Compound & System & Method & Remark & Result \\
\hline
N replacing O near the interface of an amorphous Al$_2$O$_3$ layer on amorphous InGa$_3$Zn$_2$O$_8$ & 2.5 Å into the amorphous InGa3Zn2O8 from interface 1, at a site bonded to 2 Ga + 2 Zn, Fermi level at the VBM of amorphous InGa3Zn2O8, against N2 molecules and O2 molecules & HISS & one site in one model; includes a wider rearrangement of the stack; not converged with the cell's size; an unsure charge correction; not checked against measurements & formation energy (charge +5) -9.34 eV; formation energy (charge +4) -6.30 eV; formation energy (charge +3) -3.11 eV; formation energy (charge +2) -0.64 eV \\
CH$_2$C(CH$_2$)NCH adsorbed on the (010) surface of NiSi with mixed Ni/Si termination (lattice parameters b < a < c) & - & RPBE//rev-vdW-DF2 & the same calculation in rev-vdW-DF2 missed its lab check & formation energy (against CH4(g), NH3(g) and H2(g)) 5.47 eV \\
COOH on acac-precovered Ru(0001) (2.5 acac/nm²) & 1.59 nm² cell, acac: acetylacetonate & r2SCAN+rVV10//rev-vdW-DF2 & the same calculation in rev-vdW-DF2 missed its lab check on clean surfaces & formation energy (against H2O(g), CH4(g) and H2(g)) 1.23 eV \\
oxygen vacancy in amorphous In–Sn–O (In:Sn = 1:1) & mean over sites, Fermi level at the conduction band minimum, against ½O2 & HSE06 hybrid DFT & a learned potential made the glass; not checked against measurements & formation energy (charge +2) 2.15 eV \\
interstitial germanium near the interface of a HfO$_2$/SiO$_2$ stack on Si$_{0.75}$Ge$_{0.25}$(001) strained to the Si lattice & 0.3 Å into the Si0.75Ge0.25 from interface 4, the lower (001) face of Si0.75Ge0.25 against SiO2, bonded to 3 Ge + 2 Si at charge +2, bonded to 1 Ge + 1 H + 1 Si at charge -1, Fermi level at the VBM of Si0.75Ge0.25, against Ge & HISS & one site in one model; not checked against measurements & formation energy (charge +2) 2.69 eV; formation energy (charge +1) 2.68 eV \\
Hf(HCl)Cp(NH)Cl2 adsorbed on Hf/N-terminated HfN(100) & - & rev-vdW-DF2 & this method missed its lab check; an adsorbate's ring lies on the surface, and has nearly left its metal; some starts fell apart, so it may be short-lived & formation energy (against Hf(s), CH4(g), HCl(g), NH3(g) and H2(g)) -2.56 eV \\
oxygen vacancy in amorphous Sn–Zn–O (Sn:Zn = 2:1) & mean over sites, Fermi level at the conduction band minimum, against ½O2 & r2SCAN meta-GGA & a learned potential made the glass; not checked against measurements & formation energy (charge +2) 2.28 eV \\
SiHCl$_2$ on Si-terminated C54 TiSi$_2$(111) with a preadsorbed iodine density of 5.9 × 10¹⁴ atoms/cm² & 1.36 nm² cell & rev-vdW-DF2 & this method missed its lab check on clean surfaces; the surface itself rearranges; an adsorbed state may be short-lived; the layer has a lower arrangement that the search missed & formation energy (against HCl(g), SiH4(g) and H2(g)) -1.60 eV; change in adsorption energy from the clean surface (positive if weaker) 0.70 eV \\